Compound & Space group & Case & Theory & Remark & Result \\
\hline
amorphous oxide with a metal composition of In:Ga:Zn = 3:2:1 & - & O atom (bonded to 3 In at 2.03 to 2.12 Å), no defects, quench #1 & r2SCAN & such values missed their lab check; a learned potential made the glass; the sign means little, as η is near 1 & quadrupole coupling C_Q of ¹⁷O 4.94 MHz; field-gradient asymmetry η 0.91 \\
β-Ga2O3 (space group C2/m) doped with 9.5×10²⁰ cm⁻³ Zr substituting for 2.5% of the Ga & - & periodically repeated neutral dopants, site with 6 O neighbors, r2SCAN lattice constants of the pristine host, no SOC & TASK on r²SCAN geometries & the same calculation in HSE06 missed its lab check & Fermi level above the valence band edge 5.059 eV; rise of the absorption edge 1.011 eV; optical effective mass of the electrons 0.454 m_e; unscreened plasma energy 1.70 eV \\
AlH(CH3)2 + Si2H6 → AlH(SiH3)(CH3) + SiH3CH3 (silylation, gas phase) & - & - & PBE0-D3(BJ)//ωB97X-D3(BJ) & not checked against measurements & reaction enthalpy at 298 K 0.5 kJ/mol \\
polar Pca2₁ phase of ZrO2 with 3.12 cat.% Mg and compensating vacancies on 1.56% of O sites & - & coherent with the (001) plane of the polar phase at -3% biaxial strain, in its own most stable orientation, one SQS supercell (Zr31MgO63) & r²SCAN+rVV10 & - & effective coordination number of Mg 5.5; mean bond length of Mg 2.103 Å; effective coordination number of Zr 6.7; mean bond length of Zr 2.134 Å; effective coordination number of O 3.4; mean bond length of O 2.132 Å \\
Rh thermal ALD process [RhCl(PF3)2]2/O3/H2 on Rh(111) & - & doses: 10 Pa for 2 s then 100 Pa for 10 s then 100 Pa for 10 s, with 5 s purges & a mean-field microkinetic model on RPBE//rev-vdW-DF2 (worse than guessing on published processes) & this model missed its lab check; unlimited, CVD-like growth from an endless supply of gas & net Rh growth per cycle (400 °C) 15 atoms/nm² \\
Ni & - & F_i defect, lowest-energy state along the hop path & RPBE & - & local moment on the solute 0.1 μB; change in the total moment from the defect 0.4 μB \\
gas-phase reaction MoO2Br2 + Si(OSiH3)3 → MoOBr2 + Si(O)(OSiH3)3 & - & second reactant: a molecular model of an E′ centre, which is a threefold Si with an unpaired electron; surface modeled: silica & CCSD(T)//ωB97X-D3(BJ) & not checked against measurements; the pair has a much lower bound form, so the molecule may stay on the site instead & reaction enthalpy at 298 K 101.2 kJ/mol \\
β-Si3N4 & P63/m & P on Si's site next to interstitial H, charge 0, atom: N with 1 H at 1.01 Å and 2 Si at 1.69 Å, 1.0 Å from the defect & HSE06 ΔSCF on r²SCAN geometries & such values missed their lab check & core-level N 1s binding-energy shift (relative to the same site in the perfect crystal) -0.17 eV; core-level N 1s binding-energy shift (relative to the mean over N's sites in the perfect crystal) -0.47 eV \\
C on Te's site in free-standing monolayer GaTe & - & - & r²SCAN+rVV10 & such values missed their lab check & transition level above valence band (+1/0) -0.26 eV; transition level below conduction band (+1/0) 2.10 eV; transition level relative to the vacuum level (+1/0) -5.79 eV; transition level above valence band (0/-1) 0.85 eV; transition level below conduction band (0/-1) 1.00 eV; transition level relative to the vacuum level (0/-1) -4.69 eV \\
GaMe3 adsorbed on fluorinated monoclinic HfO2(001), with 7.6 bridging F per nm² & - & 0.95 intact molecules per nm² & RPBE-D3//r²SCAN+rVV10 & not checked against measurements; one of several forms of this termination; the surface is metastable, as it has a lower form & adsorption energy (negative if bound) -0.67 eV \\
InGaZnO4 & #10 & V_Ga-Mg_Zn associate, Ga and Zn ordered in rows, charge -3, atom: Mg with 5 O at 1.96 to 2.06 Å, part of the defect & r²SCAN ΔSCF & such values missed their lab check, which had only other elements; the frozen core may make Mg's shifts 10 to 20% too large & core-level Mg 2p binding-energy shift (relative to Mg on Zn's site at charge 0) -1.38 eV; initial-state part of the Mg 2p shift (relative to Mg on Zn's site at charge 0) -1.38 eV; final-state (screening) part of the Mg 2p shift (relative to Mg on Zn's site at charge 0) 0.00 eV \\
m-HfO2 (P21/c) with 12.5 cat.% Ce clustered on adjacent cation sites & - & no applied stress or strain, modeled with a Hf28Ce4O64 cell & r2SCAN & - & shortest edge of the pseudocubic cell 5.180 Å; middle edge of the pseudocubic cell 5.213 Å; longest edge of the pseudocubic cell 5.363 Å \\